MACE-MPA-0 (machine-learned potential) gives Hf1 O6 Si1 Sn1 (space group P222$_{1}$, orthorhombic) (P2221 order with 0% unlike pairs) a ΔE vs. P2 order of 5.964 meV atom⁻¹.